First-principles data

the gas-phase dissociative electron attachment e⁻ + Ta(NEt)F3 → TaF3⁻ + NEt by CCSD(T)//ωB97X-D3(BJ) (remark: not checked against measurements) => thermochemical threshold energy at 0 K 5.10 eV
the gas-phase ion-pair formation e⁻ + Zr(NHMe)(NMe2)3 → Zr(NHMe)(NMe2)2⁺ + NMe2⁻ + e⁻ by PBE0-D3(BJ)//ωB97X-D3(BJ) (remark: not checked against measurements) => thermochemical threshold energy at 0 K 8.42 eV
the gas-phase dissociative ionization e⁻ + LaCl3(PMe3) → LaCl2(PMe3) + Cl⁺ + 2 e⁻ by B2GP-PLYP-D3(BJ)//ωB97X-D3(BJ) (remark: not checked against measurements) => thermochemical threshold energy at 0 K 18.56 eV
gas-phase dissociative electron attachment e⁻ + TiCl3(dmp) → TiCl2(dmp) + Cl⁻, dmp: 3-dimethylaminopropyl by ωB97M-V//ωB97X-D3(BJ) (remark: not checked against measurements) => thermochemical threshold energy at 0 K -0.15 eV
gas-phase dissociative electron attachment e⁻ + SnMe2(tBu) → SnMe(tBu)⁻ + CH3 by CCSD(T)//ωB97X-D3(BJ) (remark: not checked against measurements) => thermochemical threshold energy at 0 K 0.77 eV
gas-phase dissociative electron attachment e⁻ + PMe2(NiPr2) → PMe(NiPr2) + CH3⁻ by ωB97M-V//ωB97X-D3(BJ) (remark: not checked against measurements) => thermochemical threshold energy at 0 K 3.00 eV
the gas-phase dissociative ionization e⁻ + Cr(CO)5(PH3) → Cr(CO)5⁺ + PH3 + 2 e⁻ by B2GP-PLYP-D3(BJ)//ωB97X-D3(BJ) (remark: not checked against measurements; the double hybrid and the other functionals disagree; a ground state's spin is unsure) => thermochemical threshold energy at 0 K 10.77 eV
gas-phase dissociative electron attachment e⁻ + VCl3(SMe) → VCl2(SMe) + Cl⁻ by CCSD(T)//ωB97X-D3(BJ) (remark: not checked against measurements; some of this molecule's thresholds have a large triples correction) => thermochemical threshold energy at 0 K 0.06 eV
the gas-phase dissociative electron attachment e⁻ + La(OEt)3 → La(OEt)2⁻ + OEt by ωB97M-V//ωB97X-D3(BJ) (remark: not checked against measurements; a structure keeps a stray imaginary mode) => thermochemical threshold energy at 0 K 4.00 eV
gas-phase dissociative ionization e⁻ + WOCl4(py) → WCl4(py) + O⁺ + 2 e⁻, py: pyridine by B2GP-PLYP-D3(BJ)//ωB97X-D3(BJ) (remark: not checked against measurements) => thermochemical threshold energy at 0 K 19.80 eV
the gas-phase dissociative ionization e⁻ + As(iPr)3 → As(iPr)2 + iPr⁺ + 2 e⁻ by ωB97M-V//ωB97X-D3(BJ) (remark: not checked against measurements) => thermochemical threshold energy at 0 K 9.68 eV
dissociative electron ionisation of an isolated W(CO)3(NH3) molecule into W(CO)2(NH3)⁺, neutral CO and 2 outgoing electrons by CCSD(T)//ωB97X-D3(BJ) (remark: not checked against measurements; a large triples correction) => thermochemical threshold energy at 0 K 9.36 eV
gas-phase dissociative ionization e⁻ + IrCp(vtms) → Ir(vtms) + Cp⁺ + 2 e⁻, vtms: vinyltrimethylsilane by B2GP-PLYP-D3(BJ)//ωB97X-D3(BJ) (remark: not checked against measurements) => thermochemical threshold energy at 0 K 12.65 eV
gas-phase dissociative electron attachment e⁻ + Cu(nacnac)(PF3) → Cu(nacnac) + PF3⁻, nacnac: N,N'-dimethyl-2,4-pentanediiminato by PBE0-D3(BJ)//ωB97X-D3(BJ) (remark: not checked against measurements) => thermochemical threshold energy at 0 K 1.53 eV
gas-phase dissociative electron attachment e⁻ + Ga(NH2)(NHtBu)2 → Ga(NH2)(NHtBu)⁻ + NHtBu by PBE0-D3(BJ)//ωB97X-D3(BJ) (remark: not checked against measurements) => thermochemical threshold energy at 0 K 1.95 eV
gas-phase dissociative electron attachment e⁻ + RhCp(NH3) → Rh(NH3) + Cp⁻ by CCSD(T)//ωB97X-D3(BJ) (remark: not checked against measurements; spin-contaminated) => thermochemical threshold energy at 0 K 1.83 eV
gas-phase dissociative electron attachment e⁻ + Te(NHMe)(NEtMe) → Te(NEtMe) + NHMe⁻ by CCSD(T)//ωB97X-D3(BJ) (remark: not checked against measurements) => thermochemical threshold energy at 0 K 1.61 eV
gas-phase dissociative ionization e⁻ + Y(NMe2)2(OH) → Y(NMe2)2 + OH⁺ + 2 e⁻ by ωB97M-V//ωB97X-D3(BJ) (remark: not checked against measurements) => thermochemical threshold energy at 0 K 18.42 eV
gas-phase dissociative ionization e⁻ + ZrCl3(OEt) → ZrCl2(OEt)⁺ + Cl + 2 e⁻ by CCSD(T)//ωB97X-D3(BJ) (remark: not checked against measurements) => thermochemical threshold energy at 0 K 12.08 eV
gas-phase ion-pair formation e⁻ + Hf(NiPr2)(OMe)3 → Hf(OMe)3⁻ + NiPr2⁺ (rearranged) + e⁻ by ωB97M-V//ωB97X-D3(BJ) (remark: not checked against measurements) => thermochemical threshold energy at 0 K 8.28 eV
MoCl4⁺ formation from gas-phase MoCl4Br (e⁻ + MoCl4Br → MoCl4⁺ + Br + 2e⁻) by CCSD(T)//ωB97X-D3(BJ) (remark: not checked against measurements; some of this molecule's thresholds have a large triples correction) => thermochemical threshold energy at 0 K 10.06 eV
gas-phase ion-pair formation e⁻ + AlMe2(dmp) → AlMe2⁻ + dmp⁺ (rearranged) + e⁻, dmp: 3-dimethylaminopropyl by CCSD(T)//ωB97X-D3(BJ) (remark: not checked against measurements) => thermochemical threshold energy at 0 K 8.41 eV
gas-phase dissociative ionization e⁻ + IrCp(N2) → IrCp + N2⁺ + 2 e⁻ by CCSD(T)//ωB97X-D3(BJ) (remark: not checked against measurements) => thermochemical threshold energy at 0 K 17.00 eV
the gas-phase dissociative electron attachment e⁻ + CoF(iPr-amd) → CoF⁻ + iPr-amd, iPr-amd: N,N'-diisopropylacetamidinato by ωB97M-V//ωB97X-D3(BJ) (remark: not checked against measurements) => thermochemical threshold energy at 0 K 2.62 eV
the gas-phase dissociative ionization e⁻ + PtCpMe3 → PtCpMe2 + CH3⁺ + 2 e⁻ by PBE0-D3(BJ)//ωB97X-D3(BJ) (remark: not checked against measurements) => thermochemical threshold energy at 0 K 12.16 eV
the gas-phase dissociative electron attachment e⁻ + Se(NH2)(OtBu) → Se(NH2) + OtBu⁻ by B2GP-PLYP-D3(BJ)//ωB97X-D3(BJ) (remark: not checked against measurements) => thermochemical threshold energy at 0 K 0.48 eV
gas-phase dissociative ionization e⁻ + Zn(NMe2)2 → Zn(NMe2) + NMe2⁺ (rearranged) + 2 e⁻ by B2GP-PLYP-D3(BJ)//ωB97X-D3(BJ) (remark: not checked against measurements) => thermochemical threshold energy at 0 K 8.71 eV
gas-phase dissociative electron attachment e⁻ + SePhCl → SePh + Cl⁻ by B2GP-PLYP-D3(BJ)//ωB97X-D3(BJ) (remark: not checked against measurements) => thermochemical threshold energy at 0 K -1.03 eV
gas-phase dissociative ionization e⁻ + CoF(iPr-amd) → CoF⁺ + iPr-amd + 2 e⁻, iPr-amd: N,N'-diisopropylacetamidinato by ωB97M-V//ωB97X-D3(BJ) (remark: not checked against measurements) => thermochemical threshold energy at 0 K 12.74 eV
gas-phase dissociative electron attachment e⁻ + SbCl2(NEt2) → SbCl(NEt2)⁻ + Cl by ωB97M-V//ωB97X-D3(BJ) (remark: not checked against measurements) => thermochemical threshold energy at 0 K 1.92 eV
the gas-phase dissociative ionization e⁻ + CoCp(NMe3) → CoCp⁺ + NMe3 + 2 e⁻ by PBE0-D3(BJ)//ωB97X-D3(BJ) (remark: not checked against measurements) => thermochemical threshold energy at 0 K 8.01 eV
the gas-phase ion-pair formation e⁻ + AsH(OiPr)2 → AsH(OiPr)⁻ + OiPr⁺ (rearranged) + e⁻ by CCSD(T)//ωB97X-D3(BJ) (remark: not checked against measurements) => thermochemical threshold energy at 0 K 7.87 eV